Computed values

Calculations on a N(i) center in PtAl2 (platinum dialuminide) (space group #225) (displacing one Pt atom from its lattice site) with r²SCAN yield an off-site displacement of N relative to the nearest Pt site of the defect-free lattice of 0.94 Å.